r²SCAN run on intermetallic Y6CoPd2 in P21/c finished: yttrium 4d occupation number per atom = 2.0, yttrium 4d band centre (filled states only, Fermi level at zero) = -1.69 eV, cobalt 3d occupation number per atom = 8.0, cobalt 3d band centre (filled states only, Fermi level at zero) = -1.84 eV, palladium 4d occupation number per atom = 9.3, palladium 4d band centre (filled states only, Fermi level at zero) = -3.63 eV